First-principles data

Within rev-vdW-DF2, AlH(CH3)_ad on the IrAl(110) facet terminated by both Al and Ir and already bearing PF3 at a surface density of 2.9 nm⁻² (lateral cell area: 1.02 nm²) (remark: a bond is so stretched that an adsorbate may be little more than its pieces) is found to have a shortest bond from adsorbate Al to surface Ir of 2.41 Å, a shortest bond from adsorbate Al to surface Al of 2.93 Å, a shortest bond from adsorbate H to surface Ir of 1.64 Å, a Al-C bond length within the adsorbate of 1.95 Å and a C-H bond length within the adsorbate of 1.10 Å. Within r2SCAN meta-GGA, an O atom (neighbours Zn at 1.92 Å (which has 5 O), Zn at 1.94 Å (4 O), Ga at 1.95 Å (4 O), Zn at 2.02 Å (4 O); 3.64 Å from the defect) at interstitial H (charge -1; as H on metal; nearest metals Zn at 1.6 Å, Ga at 1.7 Å, Ga at 3.1 Å, Zn at 3.2 Å and Zn at 3.4 Å) in Ga-Zn-O in the amorphous phase (Ga:Zn at. ratio 1:5) (remark: not checked against measurements; a learned potential made the glass; usually not the lowest form at this charge; without the cell's charged background, about 0.2 eV higher per unit of positive charge; with the core hole its sign may differ) is found to have an initial-state O 1s binding-energy shift (relative to its element's mean in the defect-free film) of -0.23 eV and an initial-state O 1s binding-energy shift (relative to the same atom without the defect) of -0.74 eV. the reaction Ru(acac)2(CO)2* → Ru(acac)2(CO)* + CO* on Al-terminated RuAl(100) precovered with 1.9 CH3CH(CH2)CH3 per nm² (1.61 nm² cell, acac: acetylacetonate) was studied in r2SCAN+rVV10//rev-vdW-DF2 (remark: the same calculation in rev-vdW-DF2 missed its lab check on clean surfaces' barriers; it binds differently on the clean surface), where its energy of the transition state less that on the clean surface, both relative to the gas equals -1.57 eV. Within RPBE on rescaled r2SCAN geometries, one I atom captured by the Al monovacancy in NiAl (Pm-3m, cubic) (I coordinated by 8 Ni and 6 Al, vacancy formation energy included, I referenced to I2 gas and removed Al to elemental Al) (remark: not checked against measurements) is found to have a solution energy (without zero-point energy) of 4.92 eV and a solution energy (with zero-point energy from r2SCAN) of 4.94 eV. the gas-phase ligand exchange Sc(Me-amd)Cp2 + SiH3N(CH3)2 → Sc(N(CH3)2)Cp2 + SiH3N(C(CH3)(NCH3))(CH3) (Me-amd: N,N'-dimethylacetamidinate) was studied in transition-state theory with Eckart tunneling on r2SCAN-D4//ωB97X-D3(BJ) (remark: not checked against measurements), where its log10 of the rate constant in cm³ molecule⁻¹ s⁻¹ (100 °C, high-pressure limit) equals -28.2, its log10 of the rate constant in cm³ molecule⁻¹ s⁻¹ (200 °C, high-pressure limit) equals -25.9, its log10 of the rate constant in cm³ molecule⁻¹ s⁻¹ (300 °C, high-pressure limit) equals -24.4 and its log10 of the rate constant in cm³ molecule⁻¹ s⁻¹ (400 °C, high-pressure limit) equals -23.3. the third intermediate in the aqueous cleavage of the Si-O bond of SiF3-OGa(OH)2(H2O) (a cluster model of a silicate of Ga) by HF (3 further explicit waters, etchant at 1 mol/L, associative path; at this point: adduct) was studied in ωB97M-V/SMD//B3LYP-D4, where its Si-O Wiberg bond order (bond to the leaving group) equals 0.46, its intrinsic atomic orbital charge on the central Si equals 1.99 e and its intrinsic atomic orbital charge on the leaving O equals -0.82 e. Within PBE0-D3(BJ)//ωB97X-D3(BJ), the gas-phase protolysis Ti(N(CH3)2)2Cl2 + HCOOH → Ti(N(CH3)2)(HCOO)Cl2 + HN(CH3)2 (remark: the same calculation in ωB97M-V missed its lab check on transition metals' reaction enthalpies) is found to have a reaction enthalpy at 298 K of -32.7 kJ/mol. Within RPBE//rev-vdW-DF2, the dissociation of adsorbed MoO2Cl2 into adsorbed MoOCl2 and O on the I-covered, Si-terminated Mo3Si(110) surface (5.9 I nm⁻²) (lateral cell area: 1.35 nm²) (remark: the barrier may be far too high, as the path may not begin at the reactant's lowest pose; the saddle has no imaginary mode on a rigid slab; the layer rearranges into a higher form than its reference, and a lower one may exist; it binds differently on the clean surface) is found to have an energy of the transition state less that on the clean surface, both relative to the gas of 2.89 eV. Within HSE06 hybrid DFT, As_Ge-H_i in rutile GeO2 (charge +1, spin 1/2, about C1 symmetry, nucleus: O with 2 Ge at 1.87 to 1.90 Å and 1 As at 1.97 Å, 1.97 Å from the atom with the most spin) (remark: this charge is never the stable one) is found to have an isotropic ¹⁷O hyperfine coupling a of -110 MHz, an axial ¹⁷O hyperfine coupling b (A∥ = a + 2b) of -13.4 MHz, a quadrupole coupling eQVzz/h of ¹⁷O of 8.09 MHz, a field-gradient asymmetry η of 0.21, a net spin on the atom (in its Voronoi cell) of 0.085 electrons and a net s spin on the atom (in its PAW sphere) of 0.012 electrons. Within optB88-vdW on rev-vdW-DF2 geometries, an ordered monolayer of the phosphonic acid C11H26NO3P (R-PO(OH)2 → RPO3H* + ½ H2, R = 11-aminoundecyl) on bare Ir(111) (3.93 molecules per nm², 1 per cell) (remark: not checked against measurements; a thicker slab probably binds a little more strongly) is found to have a reaction energy per molecule (from the uncoated surface and the gas, negative if favourable) of -2.72 eV. The ligand transfer F* + Ga(CH3)3 → CH3* + GaF(CH3)2, which hands CH3 to a top Li atom (originally bonded to 5 F) on LiF(100) (1.18 nm² cell) was studied in ωB97M-V//r2SCAN+rVV10 (remark: r2SCAN+rVV10 missed its lab check on barriers; a higher saddle may lie on the way; no saddle was found; the ligand ends on another atom), where its overall barrier (largest rise from any state to a later one, desorption included) equals 2.96 eV. Within DD-PBE0 on HSE06 geometries, an Au_Si center in zinc-blende Si0.5Ge0.5 (an ordered alloy, charge +1, spin 1, about C1 symmetry, nucleus: Au with 4 Ge at 2.49 to 2.53 Å, part of the defect and with the most spin) (remark: the ground state is unsure) is found to have a net spin on the atom (in its Voronoi cell) of 0.295 electrons. Within HSE06 hybrid DFT, Ga on P's site in zinc-blende GaP (F-43m) (net spin 3 μB at charge +1 and 2 μB at charge 0) (remark: the spin is unsure; from an extrapolated curve; such barriers missed their lab check, and real ones can be far lower) is found to have a classical capture barrier from the configuration-coordinate curves (electron capture at charge +1) of 1.33 eV. Within B3LYP-D4/C-PCM, the third transition state in the aqueous cleavage of the Si-Ge bond of Si(OH)F2-GeH3 (a cluster model of SiGe) by water (3 further explicit waters, in pure water, associative path; at this point: 2 H transfers) is found to have a Si-Ge distance (bond to the leaving group) of 4.196 Å and a magnitude of the imaginary frequency of 642 cm-1. An ordered monolayer of the sulfonic acid C12H26O3S (R-SO3H → RSO3* + H*, R = dodecyl, H* on a surface anion) on bare TiO2(110) in the rutile structure (5.23 molecules/nm², 2 per cell) was studied in optB88-vdW on rev-vdW-DF2 geometries (remark: this kind of calculation missed its lab check; sensitive to the slab's thickness; such changes were mostly too negative; not every molecule is bonded to the surface; protons moved, so the layer isn't quite the equation's product), where its change in work function on coating (the step in the vacuum level, with no band bending) equals -1.17 eV. Rh migration by the interstitial mechanism in Nb2N (P-31m) was studied in PBEsol on r2SCAN geometries (remark: not checked against measurements; a lower, disordered structure isn't counted), where its migration barrier (within the (001) plane) equals 0.65 eV, its migration barrier (in all three dimensions) equals 1.82 eV and its solution energy at the highest saddle (against bulk Rh) equals 6.02 eV. Within r2SCAN on r2SCAN+rVV10 geometries, an F atom (in F3S; bonded to S; F-S 1.59 Å) of reacted SF4 (split into CH3F3S (with CH3 from the slab, with no bond to the surface) and F (on Si)) on α-cristobalite SiO2(101) with OSiMe3 and OH coverages of 2.4 and 2.4 nm⁻² (θ = 0.61 nm⁻²) (remark: one of several forms of this termination; other products may be lower) is found to have a Bader charge of F (ground state) of -0.67 e, a Bader charge of F (with the core hole, counting its charge) of 0.04 e and an adsorbate's gain of Bader electrons with the core hole (which overstates the charge transfer) of 0.26. Within rev-vdW-DF2, the band of the scissor of SiH2 bonded to two O (one mode per cell) at the reacting site after the step O-H* + O-SiH2(NHtBu)* → (O)2SiH2* + tBuNH2 (earlier: SiH2(NHtBu)2 binds at O-H and loses NHtBu as tBuNH2) on amorphous InGaZnO4 surface model (OH coverage = 6.9 nm⁻²) (A_cell = 1.2 nm²) (remark: such values missed their lab check in r2SCAN+rVV10; one small patch, and a learned potential made the glass; the product may have lower forms) is found to have a harmonic wavenumber of 961 cm-1. the oxidation of the Ge–Ge bond in the germanium cluster model GeH(GeH3)2–GeH3 by ClO⁻ in aqueous solution (+3 explicit H2O, 1 M etchant, 1-step oxidation) was studied in r2SCAN-D4/SMD//B3LYP-D4 (remark: this method missed its lab check; the change with temperature is unreliable; only the oxidant's O transfer was searched, and its Cl transfer may be much faster; ωB97M-V's barriers for Ge and SiGe are far above those from measured etch rates), where its log10 of the Eyring rate per bond in s⁻¹ (80 °C, 1 mol/L of etchant) equals -1.6. A Co_In center in ordered In0.5Al0.5P (P-4m2, tetragonal) was studied in r2SCAN meta-GGA, where its distance from the Co atom to its nearest neighbour, P (charge -2) equals 2.30 Å and its displacement of the Co atom from the lattice site (charge -2) equals 0.12 Å. an extra O atom in amorphous Ru50Ti50 (mean over cells, without zero-point energy) was studied in RPBE on rescaled r2SCAN geometries (remark: not checked against measurements; for H in metallic glasses such barriers are mostly above the measured ones; a learned potential made the glass), where its activation energy of permeation (per atom, from triplet O2 gas) equals -1.99 eV and its activation energy of diffusion equals 1.70 eV. the gas-phase protolysis NbH3Cp2 + CH3OH → NbH2(CH3O)Cp2 + H2 was studied in ωB97X-D3(BJ), where its Nb-H distance (reacting bond in the first reactant) equals 1.74 Å, its Nb-H Mayer bond order (reacting bond in the first reactant) equals 0.85, its Hirshfeld charge on the Nb in the first reactant equals 0.41 e, its H-O distance (reacting bond in the second reactant) equals 0.96 Å and its H-O Mayer bond order (reacting bond in the second reactant) equals 0.98. Within ωB97M-V/C-PCM//B3LYP-D4, the aqueous cleavage of the Si-O bond of Si(C(CH3)3)(CH3)2-OSiH3 (a cluster model of a silylated oxide or low-k film) by OH⁻ (3 additional explicit water molecules, 1 M etchant, associative mechanism) (remark: this method missed its lab check) is found to have a Gibbs energy barrier at 25 °C (largest rise from the reactants or any minimum reached first) of 87.6 kJ/mol and a log10 of the Eyring rate per bond in s⁻¹ (25 °C, 1 mol/L of etchant) of -2.5. Within RPBE, a lone Ti adatom on 3% biaxially compressed Cu(111) (remark: the same calculation in r2SCAN+rVV10 missed its lab check on metal adatoms) is found to have an adsorption energy from the free atom (negative if bound) of -2.886 eV. Within rev-vdW-DF2//r2SCAN+rVV10, the ligand transfer F* + SiBr4 → Br* + SiFBr3, which hands Br to a top Al atom (originally bonded to 3 O and 3 F) on fluorinated (0001)-oriented alpha-phase Al2O3, fluorine areal density 15.3×10¹⁴ cm⁻² (A = 1.37 nm² per surface cell) (remark: r2SCAN+rVV10 missed its lab check on barriers; a higher saddle may lie on the way; a surface atom is also pulled from its site) is found to have an activation barrier (from the adsorbed state) of 2.88 eV, a transition-state energy (relative to the separated reactants) of 2.57 eV, a reverse barrier (from the adsorbed products) of 0.85 eV and an overall barrier (largest rise from any state to a later one, desorption included) of 2.88 eV. Within r2SCAN+rVV10, GaEt3 adsorbed on bare GaAs(110) (coverage 0.74 per nm², intact) (remark: this method missed its lab check; at best metastable, as a reacted form is lower in r2SCAN+rVV10) is found to have an adsorption energy (negative if bound) of -1.30 eV. Within HSE06 hybrid DFT, Zr on Al's site in wurtzite AlN (P63mc) (charge -1, spin 1, about C3v symmetry, nucleus: N with 3 Al at 1.85 Å and 1 Zr at 2.34 Å, 2.34 Å from the atom with the most spin) is found to have a principal ¹⁴N hyperfine value (smallest in size) of -1.63 MHz, a principal ¹⁴N hyperfine value (middle in size) of -1.63 MHz, a principal ¹⁴N hyperfine value (largest in size) of -3.25 MHz and a core-polarization part of the isotropic ¹⁴N hyperfine coupling of -0.17 MHz. Within r2SCAN with half a core hole, an O atom (neighbours Ga at 1.81 Å (which has 4 O), Ga at 1.94 Å (6 O), Ga at 2.00 Å (6 O)) in amorphous Ga2O3 (defect-free, quenched sample 5, 1 eV broadening, energy scale calibrated to ZnO's measured peak) (remark: not checked against measurements; a learned potential made the glass) is found to have a peak cross-section of the O K-edge absorption (1st of 2 peaks) of 1.01 Mb and a peak cross-section of the O K-edge absorption (2nd of 2 peaks) of 1.40 Mb. A free-standing 2.04 nm diameter [100] nanowire of MoSi2 (I4/mmm) (78 atoms per repeat, as Mo26Si52) was studied in r2SCAN meta-GGA (remark: magnetic here, unlike the bulk, perhaps spuriously; functionals differ widely on its moments; its moments gain little, and may vanish with more k-points), where its largest atomic magnetic moment equals 0.80 μB, its lowest atomic magnetic moment (negative if opposed to the largest) equals -0.22 μB and its net sum of the atomic magnetic moments (per 78-atom cell) equals 2.03 μB. (B, Gd) co-doped layered hexagonal AlN with 4.17% B and 4.17% Gd on the cation sites, layers held flat (0 GPa, Al44B2Gd2N48 quasirandom supercell, single configuration) was studied in r2SCAN+rVV10 (remark: the same calculation in HSE06 missed its lab check; 4f levels left out), where its calculated band gap (counting any defect levels) equals 3.27 eV. the surface reaction RhCl3(ads) → RhCl2(ads) + Cl(ads) on Al/Rh-terminated RhAl(110) initially covered with 11.9 H adatoms per nm² (lateral cell area: 1.01 nm²) was studied in rev-vdW-DF2 (remark: this method missed its lab check on clean surfaces' barriers; any barrier to entering the layer is left out), where its energy of the transition state relative to the gas-phase reactant equals -4.03 eV. Tc on Zr's site in monoclinic ZrO2 (P21/c) (net spin 1 μB at charge -2 and 2 μB at charge -3) was studied in DD-r2SCAN (remark: the spin is unsure; a lower electronic state was found; one charge is never the lowest (negative U); from an extrapolated curve; such values missed their lab check), where its relaxation energy (charge -3, from the geometry of charge -2) equals 2.28 eV.